Task: estimate the MACE-MPA-0 (machine-learned potential) result for O8RuTaTi2 (Immm) (remark: doubtful: the cell and its end members may not have kept one structure).
Answer: enthalpy of mixing ΔH_mix from the Cmmm end members TiRuO4 and TiTaO4 -94.66 meV/atom